* MnCoO4 [C2/m], Cr substituting for Mn, 1 in 6: HSE06+D3(BJ) calculated largest spacing between adjacent energy levels near the Fermi level 2.231 eV, calculated electronic gap between occupied and empty levels 2.231 eV, net spin magnetisation per cell 23 μ_B, max. atomic spin moment m$_{s}$ 2.778 μ_B
* orthorhombic PbO$_{2}$ [Pnma, #62]: MS0 (remark: doubtful: the average over energy may be far from the value at the Fermi level itself, and can even change the other way) density of states within about 0.4 eV of the Fermi energy 0.608 states/eV per atom
* BiNbO4 [P-1], S substituting for O (site 6 of 8), 1 in 16: SevenNet-l3i5 (machine-learned potential) substitutional energy 3.07 eV
* rhombohedral Mo$_{2}$CoNiSi$_{2}$ [R3m, #160]: PET-OMat-S (machine-learned potential) (remark: without LO-TO splitting) highest-frequency Γ mode without LO–TO splitting 325 1/cm
* tetragonal MgLa$_{2}$Y (100) [I-4m2, #119], 9.9 Å film: vdW-DF-cx work function 2.21 eV
* Cs2SrMgBi2 [P-4m2], neutral Cu interstitial, 24-atom cell: r2SCAN max. displacement of host atoms 0.576 angstrom
* tetragonal Mg$_{2}$Zr$_{2}$Ti (110) [I4/mmm, #139], 8.5 Å film: r2SCAN+D3(BJ)-ATM work function 3.60 eV
* V9Cu [Cmmm], (010) surface, 7.9 Å film: HSE06 (remark: doubtful: it includes the strain energy of another functional's geometry) surface energy per unit area 2.47 J/m2
* orthorhombic Ta$_{2}$WGe$_{6}$ (001) [C222, #21], 6.7 Å film: SCAN+rVV10 density of states within about 0.2 eV of the Fermi energy 0.754 states/eV per atom
* NbCo2Sn [Pmma], neutral Co vacancy (site 1 of 2), 32-atom cell: PBEsol density of states within about 0.4 eV of the Fermi energy 0.775 states/eV per atom, DOS spin polarization near E$_{F}$ -12.60 %, net spin magnetisation per cell 8.691 μ_B, max. atomic spin moment m$_{s}$ 0.896 μ_B
* monoclinic AgCu$_{2}$ [Cm, #8], Fe dopant on a Cu site (site 3 of 6), 1 in 24: vdW-DF2 (remark: doubtful: it includes the strain energy of another functional's geometry) substitutional energy 0.67 eV
* Ta8Ir [I4/mmm], neutral Ta vacancy (8-fold site), 27-atom cell, Ta-rich: HSE06 (remark: doubtful: it includes the strain energy of another functional's geometry) formation energy E$_{f}$ 3.09 eV
* Ru2IrSi3 [P4/mmm], (110) surface, 10.4 Å film: PBEsol calculated bandgap energy 0.00 eV
* LiNbO3-type ZnSnO$_{3}$ [R3c, #161], B dopant on a Zn site, 1 in 8: PBEsol substitutional energy -0.17 eV
* tetragonal Sc$_{5}$MnCu$_{4}$ (110) [P4/mmm, #123], 9.0 Å film: PBEsol density of states within about 0.2 eV of the Fermi energy 0.959 states/eV per atom, DOS spin polarization near E$_{F}$ -10.68 %, max. atomic spin moment m$_{s}$ 2.702 μ_B
* tetragonal V$_{2}$Co$_{5}$Ni [I4/mmm, #139]: SevenNet-l3i5 (machine-learned potential) G$_{Hill}$ 87.53 GPa, Hill Young's modulus E$_{H}$ 233.2 GPa, highest phonon frequency at q = 0 for the cell used in the calculation 318.0 1/cm, energy of mixing ΔE$_{mix}$ (reference states: VCo$_{3}$ and VNi$_{3}$, both in space group Pm-3m) -0.506 meV atom⁻¹, Poisson's ratio ν$_{H}$ in the Hill approximation 0.332, longitudinal sound velocity v$_{l}$ (polycrystalline) 6.336 km/s
* tetragonal Ta$_{5}$Ru (110) [P4/mmm, #123], 6.8 Å film: HSEsol+SOC (remark: doubtful: it includes the strain energy of another functional's geometry) surface energy per unit area 3.11 J/m2
* monoclinic SrGe$_{2}$I$_{6}$ [C2/m, #12], nanosheet, 1 layer: r2SCAN+rVV10 formation enthalpy -1.03 eV per atom
* Mo2SSe2Te, Sb substituting for Te in a sheet, 25% Sb: TASK (remark: doubtful) electron affinity (EA) 5.01 eV
* tetragonal LaPtAuGa$_{2}$ (110) [P4/nmm, #129], 4.4 Å film: r2SCAN average nearest-neighbor distance ⟨d$_{NN}$⟩ 2.564 angstrom, film thickness (nucleus to nucleus) 3.204 angstrom, minimum nearest-neighbour distance 2.444 angstrom
* zinc-blende AlN, Ni dopant on an Al site, 1 in 27: HSE06 (remark: doubtful) calculated largest spacing between adjacent energy levels near the Fermi level 2.686 eV; vs experiment: undoped AlN (zinc blende, F-43m): band gap 5.34 eV (indirect)
* tetragonal ordered CdS$_{0.5}$Te$_{0.5}$ [I-42d, #122]: r2SCAN G$_{Hill}$ 15.59 GPa, Hill Young's modulus E$_{H}$ 42.32 GPa, single-crystal elastic constant C11 61.30 GPa, single-crystal elastic constant C12 43.18 GPa, single-crystal elastic constant C13 43.73 GPa, single-crystal elastic constant C33 61.44 GPa
* tetragonal SrNi$_{2}$Si$_{2}$ [I4/mmm, #139]: HSE06 (remark: doubtful: it includes the strain energy of another functional's geometry) formation enthalpy -0.52 eV per atom
* monoclinic GaAlS$_{2}$Se [Cm, #8]: HSE06 calculated bandgap energy 2.94 eV
* orthorhombic CaV$_{3}$Sb$_{4}$ [Fmmm, #69], Sn dopant on a Sb site (6-fold site), 1 in 16: HSE06 (remark: doubtful: the cell isn't fully relaxed) substitutional energy -0.23 eV
* B2 ScZn [Pm-3m], (110) surface, 11.7 Å film: LDA work function 3.37 eV
* Ga [Cmcm], (010) surface, 12.0 Å film: r2SCAN density of states within about 0.2 eV of the Fermi energy 0.399 states/eV per atom
* ZnO [I4cm], (110) surface, 9.0 Å film: HSE06 electron affinity (EA) 3.88 eV; vs experiment: ZnO (P63mc): electron affinity 4.35 eV (approximate)
* monoclinic Ag$_{3}$ScAl$_{2}$O$_{6}$ [C2/m, #12]: r2SCAN+rVV10 (remark: doubtful) directionally averaged hole effective mass (harmonic mean) 2.348 m0
* tetragonal MgLaZn$_{2}$In [I-4m2, #119], neutral antisite Mg on the Zn sublattice, 25-atom cell: LDA density of states within about 0.4 eV of the Fermi energy 0.555 states/eV per atom
* tetragonal ScNbGe [P4/nmm, #129]: AM05 lowest optical-branch frequency at the BZ center (negative for an imaginary mode) 125.9 1/cm
* KMg2Cd2As3 [R-3m], (11-20) surface, 11.0 Å film: LDA ionization potential (IP) 4.48 eV